{"compound": "half-Heusler SnAuMg", "system": "(111) top surface, current along [10-1], single crystal with fully diffuse surfaces", "method": "r2SCAN + a Boltzmann size-effect model", "remark": "not checked against measurements; its bulk resistivity comes from a calculation that missed its lab check", "square-wire resistivity at 295 K and 5 nm linewidth [μΩ cm]": 33.1, "square-wire resistivity at 295 K and 10 nm linewidth [μΩ cm]": 20.0, "square-wire resistivity at 295 K and 20 nm linewidth [μΩ cm]": 13.4}
{"compound": "Ni3Sn", "space_group": "Pmmn", "system": "averaged over orientations, single crystal with fully diffuse surfaces, with the a axis shorter than b", "method": "r2SCAN+SOC + a Boltzmann size-effect model", "remark": "not checked against measurements; its bulk resistivity comes from a calculation that missed its lab check", "square-wire resistivity at 295 K and 5 nm linewidth [μΩ cm]": 29.2, "square-wire resistivity at 295 K and 10 nm linewidth [μΩ cm]": 18.6, "square-wire resistivity at 295 K and 20 nm linewidth [μΩ cm]": 13.2, "square-wire resistivity at 295 K and 50 nm linewidth [μΩ cm]": 10.0}
{"compound": "alpha-diplatinum silicide", "system": "averaged over orientations, single crystal with fully diffuse surfaces", "method": "r2SCAN + a Boltzmann size-effect model", "remark": "not checked against measurements; its bulk resistivity comes from a calculation that missed its lab check", "square-wire resistivity at 295 K and 5 nm linewidth [μΩ cm]": 33.3, "square-wire resistivity at 295 K and 10 nm linewidth [μΩ cm]": 19.0, "square-wire resistivity at 295 K and 20 nm linewidth [μΩ cm]": 11.7, "square-wire resistivity at 295 K and 50 nm linewidth [μΩ cm]": 7.14}
{"compound": "hexagonal PbPt", "system": "(10-11) top surface, current in that plane and perpendicular to [-12-10], single crystal with fully diffuse surfaces", "method": "r2SCAN + a Boltzmann size-effect model", "remark": "not checked against measurements; its bulk resistivity comes from a calculation that missed its lab check", "square-wire resistivity at 295 K and 5 nm linewidth [μΩ cm]": 57.0, "square-wire resistivity at 295 K and 10 nm linewidth [μΩ cm]": 39.5, "square-wire resistivity at 295 K and 20 nm linewidth [μΩ cm]": 30.7}
{"compound": "tetragonal AgPd5P", "space_group": "P4/mmm, No. 123", "system": "(001) top surface, current in that plane and perpendicular to [100], single crystal with fully diffuse surfaces", "method": "r2SCAN + a Boltzmann size-effect model", "remark": "not checked against measurements; its bulk resistivity comes from a calculation that missed its lab check", "square-wire resistivity at 295 K and 5 nm linewidth [μΩ cm]": 32.9, "square-wire resistivity at 295 K and 10 nm linewidth [μΩ cm]": 20.8, "square-wire resistivity at 295 K and 20 nm linewidth [μΩ cm]": 14.6}
{"compound": "CaF2-type cobalt disilicide", "system": "(110) top surface, current along [1-10], single crystal with fully diffuse surfaces", "method": "r2SCAN + a Boltzmann size-effect model", "remark": "not checked against measurements; its bulk resistivity comes from a calculation that missed its lab check", "square-wire resistivity at 295 K and 5 nm linewidth [μΩ cm]": 28.4, "square-wire resistivity at 295 K and 10 nm linewidth [μΩ cm]": 18.2, "square-wire resistivity at 295 K and 20 nm linewidth [μΩ cm]": 13.2}
{"compound": "tetragonal Al2Mg", "space_group": "I41/amd, No. 141", "system": "(111) top surface, current along [1-10], single crystal with fully diffuse surfaces", "method": "r2SCAN + a Boltzmann size-effect model", "remark": "not checked against measurements; its bulk resistivity comes from a calculation that missed its lab check", "square-wire resistivity at 295 K and 5 nm linewidth [μΩ cm]": 18.9, "square-wire resistivity at 295 K and 10 nm linewidth [μΩ cm]": 12.3, "square-wire resistivity at 295 K and 20 nm linewidth [μΩ cm]": 8.80}
{"compound": "orthorhombic scandium digermanide", "space_group": "Cmcm, No. 63", "system": "averaged over orientations, single crystal with fully diffuse surfaces", "method": "r2SCAN + a Boltzmann size-effect model", "remark": "not checked against measurements; its bulk resistivity comes from a calculation that missed its lab check", "square-wire resistivity at 295 K and 5 nm linewidth [μΩ cm]": 49.6, "square-wire resistivity at 295 K and 10 nm linewidth [μΩ cm]": 35.1, "square-wire resistivity at 295 K and 20 nm linewidth [μΩ cm]": 27.8, "square-wire resistivity at 295 K and 50 nm linewidth [μΩ cm]": 23.7}
{"compound": "cubic InMgLi2", "space_group": "Fm-3m, No. 225", "system": "(111) top surface, current along [10-1], single crystal with fully diffuse surfaces", "method": "r2SCAN + a Boltzmann size-effect model", "remark": "not checked against measurements; its bulk resistivity comes from a calculation that missed its lab check", "square-wire resistivity at 295 K and 5 nm linewidth [μΩ cm]": 33.6, "square-wire resistivity at 295 K and 10 nm linewidth [μΩ cm]": 21.0, "square-wire resistivity at 295 K and 20 nm linewidth [μΩ cm]": 14.7}
{"compound": "orthorhombic CoW2B2", "space_group": "Immm, No. 71", "system": "averaged over orientations, single crystal with fully diffuse surfaces", "method": "r2SCAN+SOC + a Boltzmann size-effect model", "remark": "not checked against measurements; its bulk resistivity comes from a calculation that missed its lab check", "square-wire resistivity at 295 K and 5 nm linewidth [μΩ cm]": 44.2, "square-wire resistivity at 295 K and 10 nm linewidth [μΩ cm]": 32.4, "square-wire resistivity at 295 K and 20 nm linewidth [μΩ cm]": 26.6, "square-wire resistivity at 295 K and 50 nm linewidth [μΩ cm]": 23.3}
{"compound": "D022 TaPd3", "space_group": "I4/mmm", "system": "averaged over orientations, single crystal with fully diffuse surfaces", "method": "RPBE + a Boltzmann size-effect model", "remark": "not checked against measurements; its bulk resistivity comes from a calculation that missed its lab check", "square-wire resistivity at 295 K and 5 nm linewidth [μΩ cm]": 42.6, "square-wire resistivity at 295 K and 10 nm linewidth [μΩ cm]": 26.8, "square-wire resistivity at 295 K and 20 nm linewidth [μΩ cm]": 18.7, "square-wire resistivity at 295 K and 50 nm linewidth [μΩ cm]": 13.9}
{"compound": "hexagonal Pd5Ca", "space_group": "P6/mmm, No. 191", "system": "(10-10) top surface, current in that plane and perpendicular to [0001], single crystal with fully diffuse surfaces", "method": "r2SCAN + a Boltzmann size-effect model", "remark": "not checked against measurements; its bulk resistivity comes from a calculation that missed its lab check", "square-wire resistivity at 295 K and 5 nm linewidth [μΩ cm]": 43.0, "square-wire resistivity at 295 K and 10 nm linewidth [μΩ cm]": 32.4, "square-wire resistivity at 295 K and 20 nm linewidth [μΩ cm]": 26.9}
{"compound": "cubic GaPtLi2", "space_group": "F-43m, No. 216", "system": "(111) top surface, current along [10-1], single crystal with fully diffuse surfaces", "method": "r2SCAN + a Boltzmann size-effect model", "remark": "not checked against measurements; its bulk resistivity comes from a calculation that missed its lab check", "square-wire resistivity at 295 K and 5 nm linewidth [μΩ cm]": 24.7, "square-wire resistivity at 295 K and 10 nm linewidth [μΩ cm]": 16.6, "square-wire resistivity at 295 K and 20 nm linewidth [μΩ cm]": 12.4}
{"compound": "tetragonal Mo3B2", "space_group": "P4/mbm, No. 127", "system": "averaged over orientations, single crystal with fully diffuse surfaces", "method": "r2SCAN + a Boltzmann size-effect model", "remark": "not checked against measurements; its bulk resistivity comes from a calculation that missed its lab check", "square-wire resistivity at 295 K and 5 nm linewidth [μΩ cm]": 39.5, "square-wire resistivity at 295 K and 10 nm linewidth [μΩ cm]": 30.3, "square-wire resistivity at 295 K and 20 nm linewidth [μΩ cm]": 25.8, "square-wire resistivity at 295 K and 50 nm linewidth [μΩ cm]": 23.3}
{"compound": "cubic Ga2PtLi", "space_group": "Fm-3m, No. 225", "system": "(111) top surface, current along [10-1], single crystal with fully diffuse surfaces", "method": "r2SCAN + a Boltzmann size-effect model", "remark": "not checked against measurements; its bulk resistivity comes from a calculation that missed its lab check", "square-wire resistivity at 295 K and 5 nm linewidth [μΩ cm]": 34.3, "square-wire resistivity at 295 K and 10 nm linewidth [μΩ cm]": 22.1, "square-wire resistivity at 295 K and 20 nm linewidth [μΩ cm]": 16.0}
{"compound": "orthorhombic NiMgGe", "space_group": "Pnma, No. 62", "system": "(001) top surface, current along [010], single crystal with fully diffuse surfaces", "method": "r2SCAN + a Boltzmann size-effect model", "remark": "not checked against measurements; its bulk resistivity comes from a calculation that missed its lab check", "square-wire resistivity at 295 K and 5 nm linewidth [μΩ cm]": 30.3, "square-wire resistivity at 295 K and 10 nm linewidth [μΩ cm]": 21.4, "square-wire resistivity at 295 K and 20 nm linewidth [μΩ cm]": 16.9}
{"compound": "tetragonal RhMg2", "space_group": "I4/mmm, No. 139", "system": "(001) top surface, current in that plane and perpendicular to [100], single crystal with fully diffuse surfaces", "method": "r2SCAN + a Boltzmann size-effect model", "remark": "not checked against measurements; its bulk resistivity comes from a calculation that missed its lab check", "square-wire resistivity at 295 K and 5 nm linewidth [μΩ cm]": 41.4, "square-wire resistivity at 295 K and 10 nm linewidth [μΩ cm]": 24.1, "square-wire resistivity at 295 K and 20 nm linewidth [μΩ cm]": 15.3}
{"compound": "orthorhombic nickel monosilicide", "space_group": "Pnma, No. 62", "system": "(110) top surface, current in that plane and perpendicular to [001], single crystal with fully diffuse surfaces", "method": "r2SCAN + a Boltzmann size-effect model", "remark": "not checked against measurements; its bulk resistivity comes from a calculation that missed its lab check", "square-wire resistivity at 295 K and 5 nm linewidth [μΩ cm]": 30.4, "square-wire resistivity at 295 K and 10 nm linewidth [μΩ cm]": 19.2, "square-wire resistivity at 295 K and 20 nm linewidth [μΩ cm]": 13.7}
{"compound": "CrB-type nickel monoboride", "system": "(001) top surface, current along [100], single crystal with fully diffuse surfaces", "method": "r2SCAN + a Boltzmann size-effect model", "remark": "not checked against measurements; its bulk resistivity comes from a calculation that missed its lab check", "square-wire resistivity at 295 K and 5 nm linewidth [μΩ cm]": 47.4, "square-wire resistivity at 295 K and 10 nm linewidth [μΩ cm]": 28.8, "square-wire resistivity at 295 K and 20 nm linewidth [μΩ cm]": 19.6}
{"compound": "Pt2Mo-type VNi2", "space_group": "Immm", "system": "(101) top surface, current in that plane and perpendicular to [010], single crystal with fully diffuse surfaces", "method": "r2SCAN + a Boltzmann size-effect model", "remark": "not checked against measurements; its bulk resistivity comes from a calculation that missed its lab check", "square-wire resistivity at 295 K and 5 nm linewidth [μΩ cm]": 94.6, "square-wire resistivity at 295 K and 10 nm linewidth [μΩ cm]": 66.5, "square-wire resistivity at 295 K and 20 nm linewidth [μΩ cm]": 52.5}
{"compound": "tetragonal Cu2As", "space_group": "P4/nmm, No. 129", "system": "averaged over orientations, single crystal with fully diffuse surfaces", "method": "PBEsol + a Boltzmann size-effect model", "remark": "not checked against measurements; its bulk resistivity comes from a calculation that missed its lab check", "square-wire resistivity at 295 K and 5 nm linewidth [μΩ cm]": 32.9, "square-wire resistivity at 295 K and 10 nm linewidth [μΩ cm]": 22.7, "square-wire resistivity at 295 K and 20 nm linewidth [μΩ cm]": 17.6, "square-wire resistivity at 295 K and 50 nm linewidth [μΩ cm]": 14.7}
{"compound": "cubic tantalum metal", "space_group": "Im-3m, No. 229", "system": "(110) top surface, current along [1-11], single crystal with fully diffuse surfaces", "method": "r2SCAN + a Boltzmann size-effect model", "remark": "not checked against measurements", "square-wire resistivity at 295 K and 5 nm linewidth [μΩ cm]": 21.5, "square-wire resistivity at 295 K and 10 nm linewidth [μΩ cm]": 17.6, "square-wire resistivity at 295 K and 20 nm linewidth [μΩ cm]": 15.7}
{"compound": "L12 scandium trialuminide", "system": "(001) top surface, current in that plane and perpendicular to [100], single crystal with fully diffuse surfaces", "method": "r2SCAN + a Boltzmann size-effect model", "remark": "not checked against measurements; its bulk resistivity comes from a calculation that missed its lab check", "square-wire resistivity at 295 K and 5 nm linewidth [μΩ cm]": 38.4, "square-wire resistivity at 295 K and 10 nm linewidth [μΩ cm]": 22.0, "square-wire resistivity at 295 K and 20 nm linewidth [μΩ cm]": 13.8}
{"compound": "CaNi2Si2", "space_group": "I4/mmm", "system": "averaged over orientations, single crystal with fully diffuse surfaces", "method": "RPBE + a Boltzmann size-effect model", "remark": "not checked against measurements; its bulk resistivity comes from a calculation that missed its lab check", "square-wire resistivity at 295 K and 5 nm linewidth [μΩ cm]": 33.1, "square-wire resistivity at 295 K and 10 nm linewidth [μΩ cm]": 23.2, "square-wire resistivity at 295 K and 20 nm linewidth [μΩ cm]": 18.3, "square-wire resistivity at 295 K and 50 nm linewidth [μΩ cm]": 15.5}
{"compound": "orthorhombic PtMo", "space_group": "Pmma, No. 51", "system": "averaged over orientations, single crystal with fully diffuse surfaces", "method": "RPBE + a Boltzmann size-effect model", "remark": "not checked against measurements; its bulk resistivity comes from a calculation that missed its lab check", "square-wire resistivity at 295 K and 5 nm linewidth [μΩ cm]": 51.3, "square-wire resistivity at 295 K and 10 nm linewidth [μΩ cm]": 38.6, "square-wire resistivity at 295 K and 20 nm linewidth [μΩ cm]": 32.3, "square-wire resistivity at 295 K and 50 nm linewidth [μΩ cm]": 28.8}
{"compound": "hexagonal Ni4LuB", "space_group": "P6/mmm, No. 191", "system": "averaged over orientations, single crystal with fully diffuse surfaces", "method": "r2SCAN+SOC + a Boltzmann size-effect model", "remark": "not checked against measurements; its bulk resistivity comes from a calculation that missed its lab check", "square-wire resistivity at 295 K and 5 nm linewidth [μΩ cm]": 60.7, "square-wire resistivity at 295 K and 10 nm linewidth [μΩ cm]": 41.0, "square-wire resistivity at 295 K and 20 nm linewidth [μΩ cm]": 31.0, "square-wire resistivity at 295 K and 50 nm linewidth [μΩ cm]": 25.2}
{"compound": "Nb2AlC MAX phase", "space_group": "P63/mmc", "system": "averaged over orientations, single crystal with fully diffuse surfaces", "method": "PBEsol + a Boltzmann size-effect model", "remark": "not checked against measurements; its bulk resistivity comes from a calculation that missed its lab check", "square-wire resistivity at 295 K and 5 nm linewidth [μΩ cm]": 68.5, "square-wire resistivity at 295 K and 10 nm linewidth [μΩ cm]": 46.7, "square-wire resistivity at 295 K and 20 nm linewidth [μΩ cm]": 35.8, "square-wire resistivity at 295 K and 50 nm linewidth [μΩ cm]": 29.4}
{"compound": "hexagonal IrAl3", "space_group": "P63/mmc, No. 194", "system": "(10-11) top surface, current along [-12-10], single crystal with fully diffuse surfaces", "method": "r2SCAN + a Boltzmann size-effect model", "remark": "not checked against measurements; its bulk resistivity comes from a calculation that missed its lab check; the lattice has imaginary phonons at 295 K in one or more functionals", "square-wire resistivity at 295 K and 5 nm linewidth [μΩ cm]": 114, "square-wire resistivity at 295 K and 10 nm linewidth [μΩ cm]": 70.5, "square-wire resistivity at 295 K and 20 nm linewidth [μΩ cm]": 47.3}
{"compound": "tetragonal Ni2ZrSi2", "space_group": "I4/mmm, No. 139", "system": "(110) top surface, current along [1-10], single crystal with fully diffuse surfaces", "method": "r2SCAN + a Boltzmann size-effect model", "remark": "not checked against measurements; its bulk resistivity comes from a calculation that missed its lab check", "square-wire resistivity at 295 K and 5 nm linewidth [μΩ cm]": 35.2, "square-wire resistivity at 295 K and 10 nm linewidth [μΩ cm]": 26.1, "square-wire resistivity at 295 K and 20 nm linewidth [μΩ cm]": 21.0}
{"compound": "β-brass (CuZn)", "space_group": "Pm-3m", "system": "(110) top surface, current along [001], single crystal with fully diffuse surfaces", "method": "r2SCAN + a Boltzmann size-effect model", "remark": "not checked against measurements; its bulk resistivity comes from a calculation that missed its lab check", "square-wire resistivity at 295 K and 5 nm linewidth [μΩ cm]": 15.4, "square-wire resistivity at 295 K and 10 nm linewidth [μΩ cm]": 9.74, "square-wire resistivity at 295 K and 20 nm linewidth [μΩ cm]": 6.83}
{"compound": "orthorhombic CuMg2", "space_group": "Fddd, No. 70", "system": "(110) top surface, current along [1-10], single crystal with fully diffuse surfaces, with a the shortest axis and c the longest", "method": "r2SCAN + a Boltzmann size-effect model", "remark": "not checked against measurements; its bulk resistivity comes from a calculation that missed its lab check", "square-wire resistivity at 295 K and 5 nm linewidth [μΩ cm]": 29.9, "square-wire resistivity at 295 K and 10 nm linewidth [μΩ cm]": 18.5, "square-wire resistivity at 295 K and 20 nm linewidth [μΩ cm]": 12.5}
{"compound": "NiAs-type rhodium monotelluride", "system": "(10-10) top surface, current along [-12-10], single crystal with fully diffuse surfaces", "method": "r2SCAN + a Boltzmann size-effect model", "remark": "not checked against measurements; its bulk resistivity comes from a calculation that missed its lab check", "square-wire resistivity at 295 K and 5 nm linewidth [μΩ cm]": 57.3, "square-wire resistivity at 295 K and 10 nm linewidth [μΩ cm]": 41.7, "square-wire resistivity at 295 K and 20 nm linewidth [μΩ cm]": 34.4}